With DFT-PBEsol, we obtain for CrCdTe$_{2}$ (Cm, monoclinic) (remark: not the ground state) a N(E) within ~0.4 eV of E$_{F}$ of 0.557 states/eV per atom and a largest atomic spin magnetic moment of 3.496 μ_B.
Calculations on xifengite (Fe$_{5}$Si$_{3}$) ((0001) in-plane biaxial strain of -2.4%) with DFT-PBEsol yield a N(E) within ~0.4 eV of E$_{F}$ of 0.886 states/eV per atom, a spin polarization ratio near the Fermi energy of -26.04 %, a largest atomic spin magnetic moment of 1.558 μ_B, a strain-induced change in total energy of 18.63 meV atom⁻¹ and a mean in-plane stress (negative in compression) of -11.62 GPa. Experiment gives unstrained Fe5Si3 (Mn5Si3 type, P63/mcm) an ordered moment of 1.55 μB (for Fe, other of two inequivalent Fe sites).
With DFT (r2SCAN), we obtain for Al$_{4}$N$_{3}$P (P3m1, trigonal) (remark: doubtful) a N(E) within ~0.4 eV of E$_{F}$ of 0.342 states/eV per atom.
With DFT-PBEsol, we obtain for MnBe$_{2}$ (P6$_{3}$/mmc, hexagonal) ((0001) in-plane biaxial strain of +1.6%) a N(E) within ~0.4 eV of E$_{F}$ of 0.653 states/eV per atom, a strain-induced change in total energy of 5.770 meV atom⁻¹ and a mean in-plane stress (negative in compression) of 7.041 GPa.
Calculations on VSi$_{3}$C$_{4}$ (P3m1, trigonal) with DFT-PBEsol yield a N(E) within ~0.4 eV of E$_{F}$ of 0.194 states/eV per atom.
Calculations on Ru2CoNiSi8 (P4mm) with DFT-PBEsol yield a N(E) within ~0.4 eV of E$_{F}$ of 0.408 states/eV per atom.
With DFT (r2SCAN), we obtain for VNbN2 (P321) a N(E) within ~0.4 eV of E$_{F}$ of 0.226 states/eV per atom.
With DFT (r2SCAN), we obtain for Mo$_{2}$Zr$_{3}$Si$_{3}$ (P6$_{3}$/mcm, hexagonal) a N(E) within ~0.4 eV of E$_{F}$ of 0.513 states/eV per atom.
With DFT-PBEsol, we obtain for Sn$_{2}$Si$_{4}$C$_{5}$Ge (Pm, monoclinic) a N(E) within ~0.4 eV of E$_{F}$ of 0.087 states/eV per atom.
With DFT (r2SCAN), we obtain for W$_{5}$Ge$_{3}$ (P6$_{3}$/mcm, hexagonal) (+1% (10$\bar{1}$0) biaxial strain, out-of-plane dimension fixed) a N(E) within ~0.4 eV of E$_{F}$ of 0.669 states/eV per atom.
Calculations on Sr$_{3}$P$_{2}$As$_{4}$Cl$_{4}$ (P3m1, trigonal) with optB88-vdW (remark: doubtful) yield a N(E) within ~0.4 eV of E$_{F}$ of 0.438 states/eV per atom.
Calculations on Ga$_{4}$C (R$\bar{3}$m, rhombohedral) (+1% (0001) biaxial strain, out-of-plane dimension fixed) with DFT-PBEsol yield a N(E) within ~0.4 eV of E$_{F}$ of 0.269 states/eV per atom.
With DFT-PBE, we obtain for Mg$_{2}$Y (P6$_{3}$/mmc, hexagonal) a N(E) within ~0.4 eV of E$_{F}$ of 1.109 states/eV per atom.
Calculations on V5B2Si (I4/mcm) (+1.6% biaxial strain in the (100) plane, other dimensions held) with DFT (r2SCAN) yield a N(E) within ~0.4 eV of E$_{F}$ of 0.445 states/eV per atom, a strain-induced change in total energy of 9.970 meV atom⁻¹ and a mean in-plane stress (negative in compression) of 8.768 GPa.
Calculations on Nb$_{2}$TaC$_{3}$ (Cm, monoclinic) with DFT (r2SCAN) yield a N(E) within ~0.4 eV of E$_{F}$ of 0.394 states/eV per atom and an E − E(C2/m order, 44% unlike pairs) of -0.124 meV atom⁻¹.
With DFT (r2SCAN), we obtain for Nb$_{5}$ZrN$_{6}$ (Cmmm, orthorhombic) a N(E) within ~0.4 eV of E$_{F}$ of 0.431 states/eV per atom.
Calculations on Ge$_{2}$Si$_{4}$C (Cm, monoclinic) (-3% (010) biaxial strain, out-of-plane dimension fixed) with GFN1-xTB (tight binding) yield a N(E) within ~0.4 eV of E$_{F}$ of 0.102 states/eV per atom.
With DFT-PBE, we obtain for Nb$_{2}$TlCsO$_{7}$ (P4/mmm, tetragonal) (under 8 GPa) a N(E) within ~0.4 eV of E$_{F}$ of 0.226 states/eV per atom.
Calculations on NbTi$_{2}$ZrSi$_{8}$ (Amm2, orthorhombic) with DFT-PBEsol yield a N(E) within ~0.4 eV of E$_{F}$ of 0.341 states/eV per atom.
Calculations on WIn$_{8}$SSe$_{6}$ (P3m1, trigonal) (under 1.5 GPa) with DFT (LDA) yield a N(E) within ~0.4 eV of E$_{F}$ of 0.271 states/eV per atom.
With DFT-PBEsol, we obtain for Al$_{3}$C$_{2}$Si (P6$_{3}$/mmc, hexagonal) (lattice parameters set to Ti$_{3}$C$_{2}$Si values) a N(E) within ~0.4 eV of E$_{F}$ of 0.357 states/eV per atom.
With DFT-PBEsol, we obtain for MoHfSi (Pnma, orthorhombic) a N(E) within ~0.4 eV of E$_{F}$ of 0.434 states/eV per atom.
Calculations on Mo3ReS8 (Imm2) (+2% biaxial strain in the (010) plane, other dimensions held) with r2SCAN+D3(BJ) yield a N(E) within ~0.4 eV of E$_{F}$ of 0.311 states/eV per atom, a strain-induced change in total energy of 8.765 meV atom⁻¹ and a mean in-plane stress (negative in compression) of 3.953 GPa.
With r2SCAN+D3(BJ), we obtain for MoTiTa$_{2}$S$_{8}$ (Pmm2, orthorhombic) a N(E) within ~0.4 eV of E$_{F}$ of 0.561 states/eV per atom.
Calculations on VWHf$_{2}$O$_{8}$ (Cmmm, orthorhombic) ((100) in-plane biaxial strain of +2%) with BLYP yield a N(E) within ~0.4 eV of E$_{F}$ of 0.489 states/eV per atom, a spin polarization ratio near the Fermi energy of 47.94 % and a largest atomic spin magnetic moment of 2.266 μ_B.
Calculations on ordered W$_{0.5}$Mo$_{0.5}$Si$_{2}$ (Cmme, orthorhombic) with DFT-PBE yield a N(E) within ~0.4 eV of E$_{F}$ of 0.129 states/eV per atom.
Calculations on MnTe (Cmcm, orthorhombic) with WC yield a N(E) within ~0.4 eV of E$_{F}$ of 0.656 states/eV per atom and a largest atomic spin magnetic moment of 3.535 μ_B. In the lab, MnTe (NiAs type, P63/mmc) shows an ordered moment of 5 μB (for Mn).
With DFT (r2SCAN), we obtain for Ni$_{3}$CoSi$_{8}$ (Pmmm, orthorhombic) (remark: doubtful) a N(E) within ~0.4 eV of E$_{F}$ of 0.180 states/eV per atom.
Calculations on GaB$_{5}$P$_{3}$As$_{3}$ (P3m1, trigonal) with DFT-PBEsol yield a N(E) within ~0.4 eV of E$_{F}$ of 0.152 states/eV per atom, a VRH shear modulus G of 90.25 GPa, a Young's modulus (Voigt–Reuss–Hill average) of 220.0 GPa, a single-crystal elastic constant C11 of 238.3 GPa, a single-crystal elastic constant C12 of 70.40 GPa and a single-crystal elastic constant C13 of 58.12 GPa.
With DFT-PBEsol, we obtain for CoPdSi4 (R-3m) a N(E) within ~0.4 eV of E$_{F}$ of 0.230 states/eV per atom.
Calculations on CrTaTe4 (#10) (spins alternating (010) planes) with vdW-DF-cx yield a N(E) within ~0.4 eV of E$_{F}$ of 0.405 states/eV per atom and a largest atomic spin magnetic moment of 2.687 μ_B.
With DFT (LDA), we obtain for TaRe3S4Te4 (R3m) a N(E) within ~0.4 eV of E$_{F}$ of 0.398 states/eV per atom.